Simulation summary

formula	system	theory	remark	result
O_i in the interfacial region of HfSiO$_{4}$ on Si(001)	0.5 Å into the Si from interface 2, lower (001) face of Si against HfSiO$_{4}$, bonded to 3 Si at charge +2 and to 2 Si at charge -2	TASK	one site in one model; one charge is only metastable; not converged with the cell's size; its depth differs with its charge; the same calculation in HSE06 missed its lab check	energy of the +2/+1 charge transition level above the valence-band maximum of silicon -0.01 eV; energy of the +2/0 charge transition level above the valence-band maximum of silicon -1.60 eV; energy of the +1/0 charge transition level above the valence-band maximum of silicon -3.20 eV
nitrogen vacancy near the Si$_{3}$N$_{4}$/Si(001) interface	0.3 angstroms inside the Si$_{3}$N$_{4}$ (amorphous) from interface 1	TASK	one site in one model; one charge is only metastable; a nearby site is lower; a lower state of another sort isn't counted; the carrier is trapped on other atoms nearby; the defect moves or rebonds away from this site; the same calculation in HSE06 missed its lab check	energy of the +1/0 charge transition level above the valence-band maximum of silicon -0.28 eV
B substituting for the Si atom at a dangling-bond site (three Si back bonds) near the HfO$_{2}$/Si(001) interface	distance from interface 2 0.7 Å, within Si, underside (001) face adjoining HfO$_{2}$	HISS	one site in one model; one charge is only metastable; the same calculation in HSE06 missed its lab check	energy of the -1/-2 charge transition level above the valence-band maximum of silicon 1.74 eV
an N vacancy near the interface of Si4O5N2 on Si(001)	3.0 Å into the amorphous Si4O5N2 from interface 2, at a site bonded to 3 Si	HISS	one site in one model; the defect moves or rebonds away from this site; its rebonding leaves an atom further out short of a bond; the same calculation in HSE06 missed its lab check	energy of the +1/0 charge transition level above the valence-band maximum of silicon 0.75 eV; energy of the 0/-1 charge transition level above the valence-band maximum of silicon 0.94 eV
P on Si's site near the interface of SiO2 on Si(001) (model 3)	1.5 Å into the amorphous SiO2 from interface 2, at a site bonded to 4 O	HISS	one site in one model; one charge is only metastable; includes a wider rearrangement of the stack; the same calculation in HSE06 missed its lab check	energy of the +1/0 charge transition level above the valence-band maximum of silicon 1.83 eV
H_i in the interfacial region of Si$_{2}$N$_{2}$O on Si(001)	1.0 Å into Si from interface 1, 1 Si bonds at q = +1, 1 Si bonds at q = -1	HISS	one site in one model; a metastable level in HSE06; its depth differs with its charge; the same calculation in HSE06 missed its lab check	energy of the 0/-1 charge transition level above the valence-band maximum of silicon 1.21 eV